Calculated properties

compound & case & theory & remark & result \\
\hline
clean Ru(0001) surface & reaction RuO4 → RuO3* + O* at a full inhibitor layer of (dimethylamino)dimethyl(octyl)silane (bound by SiMe2(nOct)(NMe2) → SiC12H28N* + ½ H2; 1.9 per nm²), less one molecule per cell,, 1.57 nm² cell & rev-vdW-DF2//r²SCAN+rVV10 & not checked against measurements; its electronic state is in doubt; the reference layer relaxed to a lower form & ΔE$_{rxn}$ (separated reactants → adsorbed products) -5.09 eV \\
pristine TiN(100) & reaction [C8H17S]* + Mo(CO)6 → [C8H17S]Mo(CO)5* + CO at a full inhibitor layer of 1-octanethiol (bound by OctSH → C8H17S* + ½ H2; 5.6 per nm²), less one molecule per cell,, 1.78 nm² cell, gas at 10 Pa & transition-state theory on optB88-vdW//r²SCAN+rVV10 & not checked against measurements; from a constrained structure, not a true saddle; the reference layer relaxed to a lower form; with estimated vibrations & log10 of the reaction probability per impingement at T = 250 °C -32.3 \\
a-HfO$_{2}$ slab with 6.7 surface OH per nm² & reaction O-H* + Hf(NMe2)4 → O-Hf(NMe2)3* + HNMe2 (Hf(NMe2)4 = tetrakis(dimethylamido)hafnium) at a full inhibitor layer of p-toluidine (bound by toluidine + OH* → C7H8N* + H2O; 4.2 per nm²), 1.19 nm² cell & r²SCAN+rVV10 & not checked against measurements; from a constrained structure, not a true saddle; one patch of a glass that a learned potential made & apparent barrier (transition state vs. separated reactants) 5.15 eV; ΔE‡ (from the adsorbed state) 5.82 eV; E$_{TS}$(inhibited) − E$_{TS}$(uninhibited), each at its best site 7.21 eV \\
a-SiO$_{2}$ slab with 4.1 surface OH per nm² & reaction [C8H17O3P]H* + Ru(EtCp)2 → [C8H17O3P]Ru(EtCp)* + EtCpH (Ru(EtCp)2 = bis(ethylcyclopentadienyl)ruthenium) at a full inhibitor layer of octylphosphonic acid (bound by OctPO3H2 + OH* → PC8H18O3* + H2O; 4.1 per nm²), 1.45 nm² cell & rev-vdW-DF2//r²SCAN+rVV10 & not checked against measurements; from a constrained structure, not a true saddle; one patch of a glass that a learned potential made; the slab has a lower form & apparent barrier (transition state vs. separated reactants) 5.24 eV; ΔE‡ (from the adsorbed state) 5.81 eV \\
a-Si$_{3}$N$_{4}$ with 4.3 NH$_{2}$/nm² and 4.3 NH/nm² & reaction [C5H7O2]* + Ru(cymene)(chd) → [C5H7O2]Ru(cymene)* + chd (Ru(cymene)(chd) = (1,3-cyclohexadiene)(p-cymene)ruthenium) at a full inhibitor layer of acetylacetone (enol) (bound by Hacac + NH2* → C5H7O2* + NH3; 3.4 per nm²), less one molecule per cell,, 1.16 nm² cell, gas at 10 Pa & transition-state theory on r²SCAN+rVV10 & not checked against measurements; a spectator ligand has slipped on or left its metal; crowded by its periodic images; from a constrained structure, not a true saddle; its edge-sharing tetrahedra may be unusually reactive; one patch of a glass that a learned potential made; the products lie above the transition state; the slab has a lower form; with estimated vibrations & log₁₀ of the net reaction rate per surface site (s⁻¹) at 150 °C, side reactions ignored -23.6; log₁₀ of the net reaction rate per surface site (s⁻¹) at 250 °C, side reactions ignored -19.1; log₁₀ of the net reaction rate per surface site (s⁻¹) at 350 °C, side reactions ignored -16.1 \\
clean W(110) surface & reaction [C4H9S]* + AlCl3 → Cl* + [C4H9S]AlCl2* at a full inhibitor layer of butanethiol (bound by BuSH → C4H9S* + ½ H2; 6.1 per nm²), 1.48 nm² cell, gas at 10 Pa & transition-state theory on rev-vdW-DF2//r²SCAN+rVV10 & not checked against measurements; from a constrained structure, not a true saddle; other bonds change too; the top may be a constrained point on the way into the layer; with estimated vibrations & log₁₀ of the net reaction rate per surface site (s⁻¹) at 150 °C, side reactions ignored -31.5; log₁₀ of the net reaction rate per surface site (s⁻¹) at 250 °C, side reactions ignored -25.3; log₁₀ of the net reaction rate per surface site (s⁻¹) at 350 °C, side reactions ignored -21.1 \\
clean Mo(110) surface & reaction Al(iBu)3 → C12H26Al* + H* (by C-H scission; Al(iBu)3 = triisobutylaluminium) at a full inhibitor layer of butanethiol (bound by BuSH → C4H9S* + ½ H2; 5.9 per nm²), less one molecule per cell,, 1.54 nm² cell & r²SCAN+rVV10 & an unconfirmed saddle & Bader net atomic charge of the reacting C at the saddle point -0.24 e; Bader net atomic charge of the reacting H at the saddle point -0.22 e \\
clean Cu(111) surface & reaction [C2H2N3]* + Ru(tmm)(CO)3 → [C2H2N3]Ru(tmm)(CO)2* + CO (Ru(tmm)(CO)3 = tricarbonyl(trimethylenemethane)ruthenium) at a full inhibitor layer of 1,2,4-triazole (bound by triazole → C2H2N3* + ½ H2; 5.4 per nm²), less one molecule per cell,, 1.48 nm² cell, gas at 10 Pa & transition-state theory on optB88-vdW//r²SCAN+rVV10 & not checked against measurements; a spectator ligand has slipped on or left its metal; an unconfirmed saddle; its electronic state is in doubt; the top may be a constrained point on the way into the layer; with estimated vibrations & log₁₀ of the net reaction rate per surface site (s⁻¹) at 150 °C, side reactions ignored -9.8; log₁₀ of the net reaction rate per surface site (s⁻¹) at 250 °C, side reactions ignored -8.1; log₁₀ of the net reaction rate per surface site (s⁻¹) at 350 °C, side reactions ignored -7.0 \\
a-Al$_{2}$O$_{3}$ slab with 7.2 surface OH per nm² & reaction O-H* + MoO2(acac)2 → O-MoO2(acac)* + Hacac (MoO2(acac)2 = bis(acetylacetonato)dioxomolybdenum) at a full inhibitor layer of (dimethylamino)trimethylsilane (bound by SiMe3(NMe2) + H* → SiC3H9* + C2H7N; 2.7 per nm²), less one molecule per cell,, 1.11 nm² cell, gas at 10 Pa & transition-state theory on optB88-vdW//r²SCAN+rVV10 & not checked against measurements; crowded by its periodic images; one patch of a glass that a learned potential made; the slab has a lower form; with estimated vibrations & log₁₀ of the net reaction rate per surface site (s⁻¹) at 150 °C, side reactions ignored 1.5; log₁₀ of the net reaction rate per surface site (s⁻¹) at 250 °C, side reactions ignored 3.5; log₁₀ of the net reaction rate per surface site (s⁻¹) at 350 °C, side reactions ignored 2.9 \\
pristine TiC(100) & reaction RuCp2 → C10H9Ru* + H* (by C-H scission; RuCp2 = bis(cyclopentadienyl)ruthenium), 1.21 nm² cell & r²SCAN+rVV10 & - & Bader net atomic charge of the reacting H at the saddle point 0.21 e \\
bare Co(0001) & reaction Ru(EtCp)(dmpd) → C14H19Ru* + H* (by C-H scission; Ru(EtCp)(dmpd) = (2,4-dimethylpentadienyl)(ethylcyclopentadienyl)ruthenium), 0.84 nm² cell, gas at 10 Pa & transition-state theory on optB88-vdW//r²SCAN+rVV10 & r2SCAN+rVV10 missed its lab check on sticking probabilities; a lower, reacted state exists; assumes that the H is carried off; crowded by its periodic images; the saddle may be that of another motion & log₁₀ of the net reaction rate per surface site (s⁻¹) at 150 °C, side reactions ignored 4.2; log₁₀ of the net reaction rate per surface site (s⁻¹) at 250 °C, side reactions ignored 4.1; log₁₀ of the net reaction rate per surface site (s⁻¹) at 350 °C, side reactions ignored 3.9; log₁₀ of the net reaction rate per surface site (s⁻¹) at 450 °C, side reactions ignored 3.5 \\
disordered RuO$_{2}$ layer on Ru(0001), with 3.8 OH per nm² (a model of ruthenium's native oxide) & reaction O-H* + Ru(chd)(CO)3 → O-Ru(CO)3(chd·H)* (Ru(chd)(CO)3 = tricarbonyl(1,3-cyclohexadiene)ruthenium), 1.57 nm² cell, gas at 10 Pa & transition-state theory on optB88-vdW//r²SCAN+rVV10 & r2SCAN+rVV10 missed its lab check on sticking probabilities; a lower, reacted state exists; its electronic state is in doubt; one patch of a glass that a learned potential made; other bonds change too; the product can fall back, so it assumes a further step that takes 1 s; with estimated vibrations & log₁₀ of the net reaction rate per surface site (s⁻¹) at 150 °C, side reactions ignored -8.8; log₁₀ of the net reaction rate per surface site (s⁻¹) at 250 °C, side reactions ignored -9.3; log₁₀ of the net reaction rate per surface site (s⁻¹) at 350 °C, side reactions ignored -10.4; log₁₀ of the net reaction rate per surface site (s⁻¹) at 450 °C, side reactions ignored -11.1 \\
Si(100)-(2×1):NH$_{2}$,H (one pair per dimer, NH$_{2}$ confined to one side of the dimer row) & reaction Si-H* + Ru(EtCp)2 → Si-Ru(EtCp)* + EtCpH (Ru(EtCp)2 = bis(ethylcyclopentadienyl)ruthenium) at a full inhibitor layer of butanethiol (bound by BuSH + NH2* → C4H9S* + NH3; 3.4 per nm²), 1.18 nm² cell, gas at 10 Pa & transition-state theory on rev-vdW-DF2//r²SCAN+rVV10 & not checked against measurements; with estimated vibrations & activation energy of the reaction from the adsorbed state, from the local Arrhenius slope at 250 °C 2.45 eV; log10(k/s⁻¹) from the adsorbed state at 250 °C -12.5; base-10 logarithm of the reverse rate coefficient in s⁻¹ at 250 °C 11.6; log10 of the reaction probability per impingement at T = 250 °C -25.9 \\
clean CoSi$_{2}$(111) terminated by a Si-Co-Si trilayer & reaction MoCl5 → MoCl4* + Cl* at a full inhibitor layer of (dimethylamino)trimethylsilane (bound by SiMe3(NMe2) → SiC5H14N* + H*; 2.7 per nm²), less one molecule per cell,, 1.10 nm² cell, gas at 10 Pa & transition-state theory on r²SCAN+rVV10 & not checked against measurements; from a constrained structure, not a true saddle; the adsorbed precursor is ionized, so this holds only at about one per cell; the product can fall back, so it assumes a further step that takes 1 s; with estimated vibrations & log₁₀ of the net reaction rate per surface site (s⁻¹) at 250 °C, side reactions ignored 4.1; log₁₀ of the net reaction rate per surface site (s⁻¹) at 400 °C, side reactions ignored 4.1; log₁₀ of the net reaction rate per surface site (s⁻¹) at 550 °C, side reactions ignored 3.1 \\
bare cubic TaN(100), distorted & tricarbonyl(cycloheptatriene)molybdenum adsorbed, 1.54 nm² cell & RPBE//r²SCAN+rVV10 & not checked against measurements; a structure isn't fully relaxed; its electronic state is in doubt; the adsorbed molecule has a nearly broken bond; the ideal slab's distortion is peculiar to this cell & adsorption energy for molecular (undissociated) adsorption, negative if favorable -0.89 eV \\